Computed values

Q: What does transition-state theory on HSE06-D3(BJ)//r2SCAN+rVV10 give for the reaction N-H* + HfCl4 → N-HfCl3* + HCl on F/NH-terminated amorphous Si3N4 (4.3 F nm⁻², 4.3 NH nm⁻²) (1.16 nm² cell, gas at 10 Pa) (remark: r2SCAN+rVV10 missed its lab check on sticking probabilities; its edge-sharing tetrahedra may be unusually reactive; one patch of a glass that a learned potential made; the slab has a lower form; with estimated vibrations)?
A: The kB T² d ln k/dT for the reaction from the adsorbed state at 250 °C is 1.05 eV, the decadic logarithm of the rate coefficient in s⁻¹ for reaction out of the adsorbed state at 250 °C is 2.9, the log10 of the backward rate constant (s⁻¹) at 250 °C is 10.2 and the lg of the reactive collision probability at the surface at 250 °C is -3.8.

Task: estimate the r2SCAN+rVV10 result for monoclinic (P21/c) ZrO2 with Al on 6.25% of the cation sites and compensating vacancies on 1.56% of the O sites (clamped to the polar phase's (001) plane at +3% biaxial strain, in its own lowest orientation, one quasi-random Zr30Al2O63 cell).
Answer: cell volume divided by the number of cation sites 35.39 Å³ and mean in-plane stress (tensile positive) 4.1 GPa

Q: What does RPBE//rev-vdW-DF2 give for the elementary step COOH* + * → COH* + O* on Mo(110) (remark: not checked against measurements)?
A: The reaction energy relative to isolated adsorbed species, without coadsorbate interactions is -1.48 eV.

Q: What does HSE06 on r2SCAN geometries give for an O atom (bonded to 2 Ga and 1 Zn; 3.07 Å from the defect) at an O vacancy holding two H (charge +2; as one H on metal and a hydroxyl; the missing O was bonded to 1 In, 1 Ga and 2 Zn; nearest metals Zn at 1.8 Å, Zn at 2.0 Å, Ga at 2.2 Å, In at 2.9 Å and Zn at 3.3 Å) in amorphous 2:1:2 indium-gallium-zinc oxide (remark: such values missed their lab check; a learned potential made the glass)?
A: The ¹⁷O quadrupole coupling constant (C_Q) is 5.55 MHz.

Task: estimate the optB88-vdW//rev-vdW-DF2 result for the reaction Rh(acac)3(g) + 18 HCOOH(g) → Rh(s) + 33 CO(g) + 39/2 H2(g) + 9 H2O(g) (acac: acetylacetonate) (remark: this method missed its lab check, putting depositions too far uphill).
Answer: electronic energy change of the reaction, ΔE 36.41 eV, ΔrG at 200 °C, pi = 1 bar for every gas 1.52 eV, ΔrG at 300 °C, pi = 1 bar for every gas -4.50 eV and ΔrG at 400 °C, pi = 1 bar for every gas -10.54 eV

Q: What does r²SCAN give for P on Si's site next to interstitial H in Si2N2O (Cmc21) (charge 0, C1 symmetry, atom: the defect's P, with 1 H, 1 O and 3 N as neighbours)?
A: The on-site force constant along the stiffest axis (all other atoms fixed) is 49.3 eV/Å², the intermediate principal value of the onsite force-constant tensor Φii (all other atoms clamped) is 41.1 eV/Å² and the on-site IFC (softest axis, other atoms fixed) is 35.4 eV/Å².

Q: What does HSE06 on r2SCAN geometries give for an In atom (neighbours O at 2.10, 2.14, 2.16, 2.21, 2.32 and 2.33 Å; nearest metal In at 3.09 Å; 4.49 Å from the defect) at an O vacancy holding two H (charge +1; as two H on metals; the missing O was bonded to 2 In and 2 Zn; nearest metals In at 2.0 Å, In at 2.2 Å, Zn at 2.2 Å, Zn at 2.3 Å and Ga at 3.4 Å) in amorphous InGaZnO4 of low density (5.24 g/cm³) (remark: a learned potential made the glass; this form is never the stable one in HSE06)?
A: The Ns↑ − Ns↓ in the atom's PAW sphere is -0.002 electrons, the p-projected spin density integrated over the atomic PAW sphere is 0.001 electrons and the on-site d spin population (PAW sphere) is 0.004 electrons.

Q: What does B2GP-PLYP-D3(BJ)//ωB97X-D3(BJ) give for gaseous FeCp (name: (cyclopentadienyl)iron) (remark: a ground state's spin is unsure)?
A: The vertical IP is 6.83 eV.

Task: estimate the GGA-PBEsol result for Ta (Im-3m) (in compression along [111], other stresses relaxed).
Answer: true stress in compression at 0.8% strain 1.68 GPa, true stress in compression at 2% strain 4.09 GPa, true stress in compression at 4% strain 7.29 GPa, true stress in compression at 6% strain 11.2 GPa and true stress in compression at 8% strain 17.2 GPa

Task: estimate the r2SCAN molecular dynamics result for the recoil ejection of S from the surface of monolayer MoS2 (kick 50° from the outward normal at a random open azimuth to the S atom, which has 3 S-Mo bonds to the surface and is outermost, 1.40 nm² cell at 0 K) (remark: not checked against measurements).
Answer: estimated outward translational energy of the desorbed S atom after a recoil of 12.22 eV 0.05 eV, estimated outward translational energy of the desorbed S atom after a recoil of 12.89 eV 0.37 eV and estimated outward translational energy of the desorbed S atom after a recoil of 13.6 eV 0.66 eV

Task: estimate the r2SCAN + Landauer transport result for the sigma 13 symmetric [001] tilt grain boundary on the (320) plane of face-centred cubic Au (remark: this method missed its lab check).
Answer: AR 0.146 fΩ m², mean electron reflection probability 11.6 % and area-normalised Landauer conductance, G/A 0.7934 ×10¹⁵ S/m²

Q: What does HSE06-D3(BJ)//r2SCAN+rVV10 give for the reaction [C2H3O2]* + Ti(NMe2)4 → NMe2* + [C2H3O2]Ti(NMe2)3 (Ti(NMe2)4 = tetrakis(dimethylamido)titanium) at a full inhibitor layer of acetic acid (bound by AcOH + OH* → C2H3O2* + H2O; 3.4 per nm²) on amorphous SiO2 with 4.1 OH/nm² (1.45 nm² cell) (remark: not checked against measurements; one patch of a glass that a learned potential made; the separated products may be too high; the slab has a lower form)?
A: The reaction energy between isolated reactants and isolated products is -0.56 eV.

Task: estimate the r²SCAN result for Si migration by the vacancy mechanism in monoclinic HfO2 (P21/c) (path: the lowest for long-range travel along one line, on Hf's site, paired with a vacancy of Hf, charge -4) (remark: not checked against measurements).
Answer: migration energy ΔEm 4.85 eV

Task: estimate the r2SCAN molecular dynamics result for the recoil ejection of Br from the surface of Si(111), with one H on each top Si atom, then modified (H replaced by Br: 7.8 per nm²) (kick along the outward normal to the Br atom, which has 1 Br-Si bond to the surface and is outermost, 1.15 nm² cell at 0 K, one trajectory after a recoil of 4.803 eV).
Answer: peak restoring force on Br 2.36 eV/Å, Br height change z − z0 at the peak restoring force 0.62 angstrom, ejection angle from the surface normal as the Br clears the surface 0 degrees, surface-parallel component of the Br kinetic energy at escape 0.00 eV, kinetic energy Ek of the slab as the bromine atom comes free of the surface 0.48 eV and Δr_max of the slab atoms as the ejected Br comes clear 0.58 angstrom

Q: What does r2SCAN+rVV10 give for Sr:ZrO2 in the antipolar Pbca phase, 9.38 cation% Sr, with compensating V_O on 4.69% of O sites (stress-free, one quasi-random Zr29Sr3O61 cell) (remark: not checked against measurements)?
A: The min(apc, bpc, cpc) is 5.067 angstrom, the pseudocubic lattice parameter bpc, with apc ≤ bpc ≤ cpc is 5.174 angstrom and the pseudocubic long-axis length is 5.295 angstrom.

Q: What does scalar-relativistic r2SCAN give for a neutral Kr atom interacting with a neutral Xe atom in vacuum (lowest electronic state found, positive if the Xe end is positive)?
A: The μ(R = 0.3 Å) is -1.98 D, the μ(R = 0.35 Å) is -2.78 D, the μ(R = 0.4 Å) is -1.45 D, the μ(R = 0.45 Å) is 0.35 D, the μ(R = 0.5 Å) is -0.27 D and the μ(R = 0.6 Å) is -1.23 D.